Simulation summary

| crystal | symmetry | case | method | remark | result |
|---|---|---|---|---|---|
| Al atom inserted into amorphous Y2Si2O7 | - | ground-state site in each structural model, averaged over models | HSE06 on r²SCAN geometries | not checked against measurements; a learned potential made the glass; a charge between them is left out, as it didn't stay on the guest | transition level (3+/+) above Ev 4.32 eV |
| free-standing 2H-WTe2 monolayer with Zr at the W site | - | - | r²SCAN+rVV10 | such values missed their lab check | double acceptor level (−/2−) above Ev 1.10 eV; double acceptor level (−/2−) below Ec 0.07 eV; defect level ε(-1/-2) with respect to the vacuum level -3.77 eV |
| zinc-blende silicon carbide | - | Au_Si | DFT-HSE06 | spin-orbit coupling matters here, and is left out; less sure for a partly filled d or f shell; a charge may not be stable | double donor level (2+/+) above Ev 0.08 eV; double donor level (2+/+) below Ec 2.15 eV; double acceptor level (−/2−) above Ev 2.18 eV; double acceptor level (−/2−) below Ec 0.04 eV |
| zirconium dioxide | Pca21 | Li_i | r²SCAN with HSE06 band edges + a polaron self-interaction correction | the carriers may be the host's own; a lower state may be missing; the host's gap may be too narrow; the carriers probably lie mostly on the host's atoms | donor level (+/0) above Ev 4.79 eV; donor level (+/0) below Ec 0.71 eV |
| Ru on Hf's site in free-standing monolayer 1T-HfS2 | - | - | DFT-HSE06 | a charge is only barely stable; such values missed their lab check | donor level (+/0) above Ev 0.07 eV; donor level (+/0) below Ec 2.12 eV; defect level ε(+1/0) with respect to the vacuum level -6.99 eV |
| beta-Si3N4 | P63/m | Al on Si's site next to a vacancy of N, in its lowest form at each charge | DFT-r2SCAN | not checked against measurements | transition level (2+/0) above Ev 0.31 eV; pressure coefficient of the energy separation from the VBM up to the (+2/0) level -30 meV/GPa; pressure coefficient of the (+2/0) transition level relative to the conduction band, as depth below the CBM 44 meV/GPa |
| low quartz (silica) | - | Br_O | DFT-HSE06 | the host's gap may be too narrow; this method missed its lab check | transition level (+/−) above Ev 5.45 eV; transition level (+/−) below Ec 2.38 eV |
| monoclinic hafnia | - | (C_O + H_i) complex, O site with 3 Hf ligands, mean bond length 2.08 Å, net spin moment 0 μB when the charge is +1 and 1 μB when it is 0 | HISS | it has rearranged away from the named sites; one charge is never the lowest (negative U); this method missed its lab check | donor level (+/0) above Ev 3.69 eV; donor level (+/0) below Ec 2.88 eV |
| beta-gallium(III) oxide | - | Li_Ga, Ga sublattice position coordinated by 4 O atoms, mean separation 1.84 Å, total spin magnetization 1 μB (charge state -1), 0 μB (charge state -2), metastable state of the -2 defect | HISS | this method missed its lab check | double acceptor level (−/2−) above Ev 2.46 eV; double acceptor level (−/2−) below Ec 2.93 eV |
| adjacent Se vacancies on opposite sides of the layer in free-standing monolayer 1T-PtSe2 | - | - | rev-vdW-DF2 | an unsure charge correction; such values missed their lab check | double donor level (2+/+) above Ev -0.65 eV; double donor level (2+/+) below Ec 1.95 eV; defect level ε(+2/+1) with respect to the vacuum level -6.51 eV |
| S adatom on free-standing monolayer 2H-MoTe2 | - | - | DFT-HSE06 | the defect holds the carrier little better than the perfect sheet does; a charge is only barely stable; such values missed their lab check | acceptor level (0/−) above Ev 1.50 eV; acceptor level (0/−) below Ec 0.07 eV; defect level ε(0/-1) with respect to the vacuum level -3.71 eV |
| hexagonal gallium nitride | - | F_i, spin magnetic moments of 0 and 1 μB in charge states +1 and 0, respectively | DFT-r2SCAN | one charge is never the lowest (negative U); this method missed its lab check | donor level (+/0) above Ev 0.04 eV; donor level (+/0) below Ec 2.33 eV |